Calculated properties

Within GGA-PBEsol, the (1 1 0) face of intermetallic Hf$_{5}$MnRh$_{4}$ in P4/mmm (6.8 Å thick film) is found to have a mean distance to the nearest neighbour of 2.702 Å, a distance between the film's outermost nuclei of 4.710 Å and a shortest distance between two atoms of 2.629 Å.
A neutral F interstitial (F$_{\mathrm{i}}$) in manganese dioxide (MnO$_{2}$) in Pnnm (24 atoms/cell) was studied in HSE, where its net spin moment of the cell equals 1 μB and its largest spin moment on one atom equals 2.882 μB.
Within PET-OMat-S (machine-learned potential), a Pb atom occupying a Ge lattice site (Pb$_{\mathrm{Ge}}$) in Sc$_{3}$NiGa$_{3}$Ge$_{2}$ (scandium nickel gallium germanide) in P31m (1 of 6 replaced) is found to have a substitution energy of 1.52 eV.
A Mn atom occupying a Fe lattice site (Mn$_{\mathrm{Fe}}$) in LiFeAl$_{2}$O$_{6}$ (lithium iron aluminum oxide) in C2/m (1 of 5 replaced) was studied in GGA-PBEsol (remark: not the ground state; doubtful: two programs disagree under PBEsol), where its substitution energy equals -0.80 eV.
Within PET-MAD-S 1.6 (machine-learned potential), a neutral Al-on-N antisite defect (Al$_{\mathrm{N}}$) (site 2 of 2) in Zr$_{4}$AlN$_{3}$ (zirconium aluminum nitride) in P6$_{3}$/mmc (48-atom supercell, referenced to the pure elements) is found to have a defect formation energy of 6.67 eV.
Cd2Zn3S4Se in I-4m2 was studied in AM05, where its hole mass (harmonic mean over directions) equals 0.333 m_e.
Within r²SCAN, Pt2Rh3RuIr in Cm, no. 8 is found to have an energy of formation of -0.01 eV per atom.
The (0 0 1) face of Mn$_{4}$CuS$_{8}$ (manganese copper sulfide) in F$\bar{4}$3m (13.8 Å thick film) was studied in r²SCAN (remark: not the ground state), where its mean distance to the nearest neighbour equals 2.309 Å, its distance between the film's outermost nuclei equals 12.46 Å and its shortest distance between two atoms equals 2.255 Å.